Simulation summary

At the HSE06 level, a complex of a Si-on-C antisite defect and a Si-on-C antisite defect in 4H-SiC (4H polytype, charge +1, spin 1/2, on the hexagonal site of C and the hexagonal site of C, about Cs symmetry, nucleus: C with 4 Si at 1.87 to 1.90 Å, 3.22 Å from the atom with the most spin, mean of 2 alike) shows a ¹³C hyperfine A-tensor eigenvalue closest to zero of 6.16 MHz, an intermediate-magnitude principal value of the ¹³C hyperfine tensor of 6.36 MHz, a principal ¹³C hyperfine coupling constant of largest magnitude of 36.7 MHz and a core polarisation term of the ¹³C isotropic HFCC of -11.7 MHz.